crystal; case; method; remark; max. harmonic vib. freq. of the guest (frozen host) [cm⁻¹]; 2nd highest harmonic vibrational frequency of the guest (sheet fixed) [cm⁻¹]; 3rd largest harmonic wavenumber of the guest, substrate held fixed, imaginary frequencies negative [cm⁻¹]
one S atom on free-standing monolayer h-BN with a Stone–Wales defect; the relaxed defect's two sides differ, and one is called the upper, at the transition state for passing through; r²SCAN+rVV10; "bonds of the sheet break open; new bonds form within the sheet; leaves out a step that changes one of the sheet's bonds; the atom heals the defect"; 659; 638; -171